compound  space group  theory  volume [Å³/atom]
InGa3Al2AsSb5  P1  DFT-r2SCAN  28.9
Ru4Zr5Sc  P4/mmm  r2SCAN+rVV10  18.3